Computed values

According to SevenNet-0 (machine-learned potential), the (110) surface of chalcopyrite AgGaS2 (I-42d) (8.0 Å film) has a surface energy per unit area of 0.34 J/m^2.

At the PBE level, the (100) surface of NaLiC2 (Imm2) (8.1 Å film) shows a surface energy per unit area of 0.22 J/m^2.